Computed values

Within HSE06, Pt at an interstitial site in wurtzite GaN (space group P6_3mc) (charge +1, spin 1/2, about C1 symmetry, nucleus: N with 3 Ga at 1.90 to 2.05 Å and 1 Pt at 1.97 Å, 1.97 Å from the atom with the most spin) is found to have a smallest-magnitude principal value of the ¹⁴N hyperfine tensor of -2.40 MHz, a ¹⁴N A-tensor eigenvalue of intermediate magnitude of -2.81 MHz, a principal ¹⁴N hyperfine coupling constant of largest magnitude of 34.5 MHz and a core spin-polarisation contribution to the ¹⁴N Fermi contact term of -12.4 MHz. the reaction Si2Cl6* → SiCl2SiCl3* + Cl* on Ni/Si-terminated NiSi(111) precovered with 1.3 iPr-amd per nm² (1.54 nm² cell, iPr-amd: N,N'-diisopropylacetamidinate) was studied in r2SCAN+rVV10//rev-vdW-DF2 (remark: the same calculation in rev-vdW-DF2 missed its lab check on clean surfaces' barriers; the clean surface's cell may differ in width), where its ΔETS relative to the clean surface (gas-phase reference for both) equals 0.02 eV. Within a mean-field microkinetic model on RPBE//rev-vdW-DF2 (worse than guessing on published processes), thermal atomic layer deposition of IrSi from iridium acetylacetonate, Ir(acac)3, and then SiH3CH3 on the Si-terminated IrSi(011) surface (lattice parameters b < a < c) (doses: 10 Pa for 2 s then 100 Pa for 10 s, with 5 s purges, acac: acetylacetonate) (remark: this model missed its lab check; growth from the precursor alone may be false; the model has no sink for the precursor's carbon, so any that stays limits growth; no growth of IrSi, with solid C favoured; that may be false, as this functional puts deposition too far uphill) is found to have a net per-cycle Ir growth at 200 °C of 0.00 atoms/nm², a net per-cycle Si growth at 200 °C of 0.00 atoms/nm², a net per-cycle Ir growth at 300 °C of 0.00 atoms/nm² and a net per-cycle Si growth at 300 °C of 0.00 atoms/nm². Within r2SCAN, an In atom (with a share of the trapped electrons; neighbours O at 2.14, 2.20, 2.31 and 2.34 Å; nearest metal Zn at 2.75 Å; 1.69 Å from the defect) at an O vacancy with one H 4.3 Å away (charge -1; as H on metal; the missing O was bonded to 2 In and 2 Zn; the metals nearest to the vacant site are In at 1.7 Å, Zn at 1.9 Å, Zn at 2.0 Å, Zn at 2.6 Å and Zn at 3.3 Å) in amorphous 1:1:2 indium-gallium-zinc oxide (remark: not checked against measurements; a learned potential made the glass; it may ionize in a larger cell; metals trap two of the electrons, and in HSE06 such forms are almost never as stable as charge +1; includes a lasting rearrangement of the glass; without the cell's charged background, about 0.2 eV higher per unit of positive charge; with the core hole its sign may differ) is found to have an initial-state In 1s binding energy relative to the average for indium in the defect-free film of 0.38 eV and an In 1s binding energy shift without final-state effects, relative to the same atom in the absence of the defect of 0.05 eV. An O atom (bonded to 4 In at 2.10 to 2.28 Å) in indium gallium oxide (amorphous, 3 In per 1 Ga) (sample 6, generated by quenching, no defect introduced) was studied in LAK on r2SCAN geometries (remark: such values missed their lab check; a learned potential made the glass), where its nuclear quadrupole coupling constant C_Q of ¹⁷O equals 2.56 MHz. Within RPBE//rev-vdW-DF2, the reaction CH3OH* → CH3O* + H* on Ru(0001) precovered with 5.9 Cl per nm² (1.02 nm² cell) (remark: any barrier to entering the layer is left out) is found to have an apparent activation barrier, referenced to the gas-phase reactant of 0.91 eV. Within r2SCAN, an O atom (bonded to 2 Ga and 1 Zn; 3.61 Å from the defect) (the lower in shift of 2 such) at an O vacancy (charge +2; the missing O was bonded to 4 Zn; nearest metals Zn at 2.2 Å, Zn at 2.6 Å, Zn at 2.8 Å, Ga at 3.1 Å and Zn at 3.3 Å) in gallium zinc oxide (amorphous, 1 Ga per 2 Zn) (remark: not checked against measurements; a learned potential made the glass; includes a lasting rearrangement of the glass; without the cell's charged background, about 0.2 eV higher per unit of positive charge; with the core hole its sign may differ) is found to have an initial-state O 1s binding energy relative to the average for oxygen in the defect-free film of -0.25 eV and an O 1s binding energy shift without final-state effects, relative to the same atom in the absence of the defect of 0.01 eV. the aqueous cleavage of the Si-H bond of Si(OH)-H on an edge of a ten-atom cage cut from silicon and capped with H, as on a (100) face (a cluster model of silicon) by water (helped by NH3) (3 additional explicit water molecules, 1 M etchant, associative mechanism) was studied in LC-ωPBE-D3(BJ)/SMD//B3LYP-D4 (remark: this method missed its lab check), where its relative Gibbs energy of the pre-reactive complex (25 °C, separated reactants as zero) equals 14.1 kJ mol⁻¹, its Gibbs energy of activation for TS1 measured from the separated reactants (Si-O formation and H transfer, 25 °C) equals 50.1 kJ mol⁻¹, its free energy of intermediate 1 (adduct) at 25 °C with respect to the separated reactants equals 47.2 kJ mol⁻¹, its Gibbs free energy change at 25 °C from the separated reactants to the second intermediate, with the bond broken and a new group bonded to the central atom equals 56.1 kJ mol⁻¹, its Gibbs free energy change at 25 °C from the isolated reactants to the third transition state (transfer of hydrogen) equals 56.9 kJ mol⁻¹ and its ΔGPC relative to isolated reactants (T = 25 °C) equals -62.7 kJ mol⁻¹. Within HSE06-D3//r2SCAN+rVV10, amorphous Ta2O5 bearing 4.7 OH per nm², with adsorbed NH2 (molecular adsorption, coverage 0.79 nm⁻²) (remark: not checked against measurements; one small patch, and a learned potential made the glass; the surface is metastable, as it has a lower form; at best metastable, as a reacted form is lower in r2SCAN+rVV10) is found to have an adsorption energy, negative when adsorption is favourable of -0.83 eV. Au at the Al position in α-Al2O3 (space group R-3c) (net magnetization 2 μB (q = 0), 1 μB (q = -1)) was studied in HSE06, where its E(-1/0) - E_VBM equals 3.68 eV and its E_CBM - E(-1/0) equals 4.43 eV. Within PBEsol on rescaled r2SCAN geometries, a free-standing (001) slab, 2.98 nm thick, of orthorhombic titanium silicide (TiSi2) (space group Fddd) (short axis a, long axis c, 14 layers of atoms, ordered H adsorption on the top surface only, areal density 5.1 at./nm², temperature 300 K, transport direction [1-10]) (remark: not checked against measurements) is found to have a ballistic electrical conductance per unit width with a rigid -0.2 eV shift of the Fermi level of 19.8 G₀/nm, a ballistic electrical conductance per unit width with a rigid -0.1 eV shift of the Fermi level of 18.6 G₀/nm, a ballistic electrical conductance per unit width with a rigid +0.1 eV shift of the Fermi level of 16.8 G₀/nm and a ballistic electrical conductance per unit width with a rigid +0.2 eV shift of the Fermi level of 17.3 G₀/nm. Within DD-PBE0 on HSE06 geometries, Cu on Zn's site next to Sn on Zn's site in wurtzite ZnO (space group P63mc) (charge +2, spin 1/2, about C1 symmetry) is found to have a N↑ − N↓ summed over all Cu atoms of 0.76 electrons, a N↑ − N↓ summed over all O atoms of 0.22 electrons, a N↑ − N↓ summed over all Sn atoms of 0.00 electrons and a N↑ − N↓ summed over all Zn atoms of 0.01 electrons. Within RPBE//r2SCAN+rVV10, the etch step (*Ge)GeF3 + Br(g) → *Ge• + GeBrF3(g) (Br• breaking the last Ge-Ge back bond; once the site has reacted with 2 F2) on Ge(110), with one F on each top Ge atom (1.36 nm² cell) (remark: r2SCAN+rVV10 missed its lab check on barriers; other bonds change too; semilocal DFT tends to lower or remove radicals' barriers) is found to have an ETS − E_products(ads) of 2.91 eV and an overall energy barrier, desorption included (largest energy rise from any state to any later state) of 0.44 eV. F at the S position in 2H-MoS2 (space group P6_3/mmc) (net magnetization 0 μB (q = +1), 1 μB (q = 0)) was studied in r2SCAN, where its configuration coordinate displacement ΔQ for the +1/0 transition equals 2.20 amu^½ Å and its largest single-atom relaxation between charge states +1 and 0 equals 0.30 angstrom. Mo at an interstitial site in stibnite Sb2S3 was studied in HSE06 (remark: this charge state isn't settled), where its nearest-neighbour distance dNN of Mo (neighbour: S), charge +6 equals 2.15 angstrom, its nearest-neighbour distance dNN of Mo (neighbour: S), charge +5 equals 2.15 angstrom, its nearest-neighbour distance dNN of Mo (neighbour: S), charge +3 equals 2.45 angstrom, its nearest-neighbour distance dNN of Mo (neighbour: S), charge -2 equals 2.42 angstrom and its nearest-neighbour distance dNN of Mo (neighbour: S), charge -3 equals 2.47 angstrom. An In atom (bonded to 6 O; 3.95 Å from the defect) at an O vacancy holding one H (charge +1; as H on metal; the missing O was bonded to 4 In; nearest metals In at 2.0 Å, In at 2.3 Å, In at 2.4 Å, In at 2.8 Å and In at 4.0 Å) in In2O3 in the amorphous state was studied in r2SCAN (remark: such values missed their lab check, which had only other elements; a learned potential made the glass), where its nuclear quadrupole interaction constant C_Q(¹¹⁵In) equals -154 MHz and its EFG tensor asymmetry equals 0.78.